compound, symmetry, system, method, remark, result
surface reaction Si2H6_ads → SiH3SiH2_ads + H_ads on Ru(0001) with 11.8 × 10¹⁴ cm⁻² of preadsorbed O, -, A = 1.02 nm², harmonic transition-state theory on rev-vdW-DF2, this method missed its lab check on clean surfaces' barriers; any barrier to entering the layer is left out, "log10(sr) at 300 °C, with sr the reactive sticking coefficient without blocking by the layer -0.1"
Mo(NH2)(HF) adsorbed on Mo/N-terminated β-Mo2N(001), -, -, optB88-vdW//rev-vdW-DF2, "the same calculation in rev-vdW-DF2 missed its lab check; some starts fell apart, so it may be short-lived", "ΔE_form (ref. Mo(s), HF(g), NH3(g), H2(g)) -0.18 eV"
antipolar orthorhombic HfO2 (space group Pbca) in which yttrium substitutes for 6.25% of the cations and fluorine for 3.12% of the anions, -, "unstressed, disorder represented by a single Hf30Y2O62F2 quasirandom cell", r2SCAN+rVV10, -, average volume per cation 33.28 Å³
the asymmetric 42° grain boundary (0 0 -1)/(0 2 -3) in FeB-type TiSi, -, -, LAK + Landauer transport, "the same calculation in r2SCAN missed its lab check on pure metals' clean boundaries; sensitive to the cell, as the crystal has few channels", specific resistance 8.59 fΩ m²; R̄ (incident from (0 0 -1) grain) 65.6 %; R̄ (incident from (0 2 -3) grain) 67.3 %; Landauer G/A 0.07735 ×10¹⁵ S/m²
α-NbO2, I41/a, "N on O's site, on the 16f site with 3 Nb neighbours at a mean 2.08 Å", DD-RSH-CAM, this charge state isn't settled, "N–Nb nearest-neighbour bond length for charge +1 1.85 Å; distance of the N atom from the lattice site, charge +1 0.04 Å; N–Nb nearest-neighbour bond length for charge 0 1.90 Å; distance of the N atom from the lattice site, charge 0 0.19 Å; N–Nb nearest-neighbour bond length for charge -1 1.86 Å; distance of the N atom from the lattice site, charge -1 0.05 Å"
gas-phase dissociative electron attachment e⁻ + CuCp(SMe2) → Cu(SMe2) + Cp⁻, -, -, B2GP-PLYP-D3(BJ)//ωB97X-D3(BJ), not checked against measurements, thermochemical onset at 0 K 1.73 eV
gaseous Ga2(mmp)2(Me)4 in the saturated vapor over solid Ga2(mmp)2(Me)4, -, "molecular crystal, space group P21/c, 2 formula units per primitive cell, hypothetical packing copied from the In analogue", r2SCAN+rVV10//rev-vdW-DF2, the same calculation in rev-vdW-DF2 missed its lab check on differences between like compounds; melting and decomposition are ignored, mole fraction in the saturated vapor at a total pressure of 1 Torr 1
gas-phase reaction VF4 + H2O → VF3(OH) + HF, -, -, transition-state theory on CCSD(T)//PBE0-D3(BJ), not checked against measurements; the barrier from the reactants' complex may be much higher, "log10(k_obs/s⁻¹) under pseudo-first-order conditions, 100 Pa co-reactant, 200 °C 0.1; log10(k_obs/s⁻¹) under pseudo-first-order conditions, 100 Pa co-reactant, 300 °C 0.6; log10(k_obs/s⁻¹) under pseudo-first-order conditions, 100 Pa co-reactant, 400 °C 0.9"
surface reaction H2O_ads → OH_ads + H_ads on Rh(111) with 11.9 × 10¹⁴ cm⁻² of preadsorbed O, -, A = 1.01 nm², optB88-vdW//rev-vdW-DF2, the same calculation in rev-vdW-DF2 missed its lab check on clean surfaces' barriers, "activation energy from the adsorbed reactant 1.59 eV; reverse activation energy relative to the separately adsorbed products 0.18 eV; ETS − E(gas-phase reactant) 0.87 eV; transition-state energy relative to that on the clean surface, both referenced to the gas phase 0.44 eV"
a-SiO2 (4.1 OH/nm²), -, "inhibitor layer of methoxytrimethylsilane (bound by SiMe3(OMe) + H* → SiC3H9* + CH4O), supercell area of 1.45 nm²", ωB97M-V//r2SCAN+rVV10, r2SCAN+rVV10 missed its lab check on layers' densities and losses; one patch of a glass that a learned potential made; the slab has a lower form; this layer may not form, "saturation density of molecules, until sites are exhausted or further molecules bind over 0.5 eV more weakly than the first 2.8 molecules per nm²"
first saddle point on the reaction path for Ga–N bond rupture by HBr in water-solvated Ga(OH)2(H2O)-NHGa(OH)2(H2O) (cluster model for GaN), -, "3 further explicit waters, etchant at 1 mol/L, its parts already together, a path on which the metal first binds the new group; at this point: Ga-Br forms", ωB97M-V/SMD//B3LYP-D4, -, Ga-N Wiberg bond order (bond to the leaving group) 0.54; net atomic charge of the gallium centre from intrinsic atomic orbitals 1.29 e; intrinsic atomic orbital (IAO) charge of the departing nitrogen -0.95 e; Wiberg bond index (WBI) for the incipient Ga–Br bond 0.25
amorphous InGaZnO4 (cooled at 270 K/ps), -, "O atom (neighbours Zn at 1.94 Å (which has 4 O), Zn at 1.94 Å (4 O), Zn at 2.02 Å (4 O), In at 2.22 Å (4 O); 2.97 Å from the defect) at an O vacancy (charge +1; the missing O was bonded to 1 In and 3 Zn; nearest metals In at 1.8 Å, Zn at 2.2 Å, Zn at 2.4 Å, Zn at 2.5 Å and Ga at 3.5 Å)", r2SCAN, not checked against measurements; a learned potential made the glass; it may ionize in a larger cell; this form is never the stable one in HSE06, contact hyperfine parameter for O-17 -93.0 MHz; principal ¹⁷O hyperfine coupling constant of smallest magnitude -76.0 MHz; ¹⁷O hyperfine coupling Ayy (intermediate-magnitude principal value) -76.0 MHz; ¹⁷O hyperfine principal value (largest in magnitude) -126 MHz